1. a free-standing (100) film of 8 cation layers cut from tetragonal (P42/nmc) Hf0.5Zr0.5O2, indexed on a 3.6 × 3.6 × 5.2 Å cell, Hf and Zr in alternate planes, with 5 H2O taken up on each face per 37 Å² cell: r2SCAN+rVV10 (remark: not checked against measurements; it may have no barrier to the lower form; only metastable) mean metal–ligand bond distance ⟨d⟩ in metal layer 1 numbered from the surface and averaged over the two faces 2.109 angstrom, mean metal–ligand bond distance ⟨d⟩ in metal layer 2 numbered from the surface and averaged over the two faces 2.152 angstrom, mean metal–ligand bond distance ⟨d⟩ in metal layer 3 numbered from the surface and averaged over the two faces 2.147 angstrom, mean metal–ligand bond distance ⟨d⟩ in metal layer 4 numbered from the surface and averaged over the two faces 2.150 angstrom
2. a free-standing (110) film of 4 cation layers cut from α-PbO2-type (Pbcn) TiO2, indexed on a 4.5 × 5.5 × 4.9 Å cell, with 2 H2O taken up on each face per 35 Å² cell: r2SCAN+rVV10 (remark: not checked against measurements) mean metal–ligand bond distance ⟨d⟩ in metal layer 1 numbered from the surface and averaged over the two faces 1.937 angstrom, mean metal–ligand bond distance ⟨d⟩ in metal layer 2 numbered from the surface and averaged over the two faces 1.941 angstrom
3. unsupported (001) nanosheet comprising 2 cationic layers of t-ZrO2 (P42/nmc), 2 adsorbed H2O per face per 26 Å² surface unit cell, indices based on a 3.6 × 3.6 × 5.2 Å unit cell: r2SCAN+rVV10 (remark: not checked against measurements; it may have no barrier to the lower form; sensitive to the arrangement of H; only metastable) mean bond length in cation plane 1 from the higher-E_vac surface 2.185 angstrom, mean bond length in cation plane 2 from the higher-E_vac surface 2.170 angstrom
4. unsupported (101) slab of rutile GeO2 (space group P42/mnm) containing 6 cation layers, 2×1 cell (46 Å²), 1 O on each side, each exchanged for 2 F: r2SCAN+rVV10 (remark: not checked against measurements) mean metal–ligand bond distance ⟨d⟩ in metal layer 1 numbered from the surface and averaged over the two faces 1.817 angstrom, mean metal–ligand bond distance ⟨d⟩ in metal layer 2 numbered from the surface and averaged over the two faces 1.885 angstrom, mean metal–ligand bond distance ⟨d⟩ in metal layer 3 numbered from the surface and averaged over the two faces 1.888 angstrom